{"formula": "monoclinic Sc8FeCu2", "sg": "#12", "xc": "MACE-MPA-0 (machine-learned potential)", "bulk modulus [GPa]": 72}
{"formula": "cubic Ta3Pd", "sg": "#223", "xc": "EAM (force field)", "volume [Å³/atom]": 18.3}